DFT results

At the r²SCAN level, Mg segregated at the Σ7 (321)[$\bar{1}$11] symmetric tilt grain boundary in fcc Ir (on the most open Ir site of the GB, 1 solute/0.83 nm²) (remark: this method missed its lab check) shows a segregation energy relative to a substitutional site in bulk Ir (negative = favorable segregation) of -0.06 eV.